MgGeZn2SO3 (Pmm2) by HSE (remark: doubtful: the cell and its end members may not have kept one structure) -> enthalpy of mixing ΔH_mix from the Pmm2 end members MgGeZn2O4 and MgGeZn2S4 31.39 meV/atom